| compound | symmetry | theory | theoretical E_g [eV] |
|---|---|---|---|
| orthorhombic TaNb3Au | Cmmm, No. 65 | r2SCAN+SOC | 0.00 |
| trigonal In5GaP5As | P3m1, No. 156 | PBEsol0 | 1.52 |